Computed values

compound & space group & theory & bulk modulus K [GPa] \\
\hline
Ag2LiSbS4 & I-42m & PET-OMAD-S+D3(BJ) (machine-learned potential) & 48 \\
K2GeCl6 & I4/m & PBEsol & 15 \\
Ga4P3N & Pm-3m & r2SCAN & 112 \\
trigonal Ni$_{5}$BiIn$_{9}$ & P31m & PBEsol & 84 \\